{"formula": "Sn₂Ge₂Te₃Se₅", "sg": "No. 1", "xc": "hybrid DFT (HSE06)", "remark": "doubtful: it includes the strain energy of another functional's geometry", "energy of mixing ΔE_mix (reference states: SnGeSe₄ and SnGeTe₄, both in space group P4̄2c) [meV atom⁻¹]": 5.530}